{"formula": "C3Si7", "sg": "Imm2", "xc": "DFT-PBEsol", "electronic density of states near the Fermi level (within about 0.2 eV) [states/eV per atom]": 0.164}
{"formula": "hexagonal SbTe", "sg": "P6₃/mmc", "case": "started as wurtzite", "xc": "LDA (VWN)", "electronic density of states near the Fermi level (within about 0.2 eV) [states/eV per atom]": 0.730, "average band velocity magnitude at EF [10⁵ m/s]": 5.095}
{"formula": "orthorhombic Co₂NiSi₆", "sg": "Immm", "case": "at 8 GPa", "xc": "DFT-PBE", "electronic density of states near the Fermi level (within about 0.2 eV) [states/eV per atom]": 0.207}
{"formula": "Cu3PSb", "sg": "Pmm2", "xc": "PBE+D3(BJ)", "electronic density of states near the Fermi level (within about 0.2 eV) [states/eV per atom]": 0.342}
{"formula": "rhombohedral WHfS₄", "sg": "R3m", "case": "on the lattice of WMoS4", "xc": "PBE+D3(BJ)", "electronic density of states near the Fermi level (within about 0.2 eV) [states/eV per atom]": 0.165}
{"formula": "orthorhombic AuBi₂Sb₂", "sg": "Aea2", "case": "on the lattice of AuSn2Sb2", "xc": "DFT-PBEsol", "remark": "doubtful", "electronic density of states near the Fermi level (within about 0.2 eV) [states/eV per atom]": 0.481}
{"formula": "TiMoCo4", "sg": "F-43m", "xc": "DFT (r2SCAN)", "electronic density of states near the Fermi level (within about 0.2 eV) [states/eV per atom]": 1.684}
{"formula": "calcite-type vanadium(III) borate", "case": "spins ferromagnetic", "xc": "WC", "electronic density of states near the Fermi level (within about 0.2 eV) [states/eV per atom]": 0.425, "spin polarization near the Fermi level [%]": 100, "highest spin moment of any atom [Bohr magnetons]": 1.755}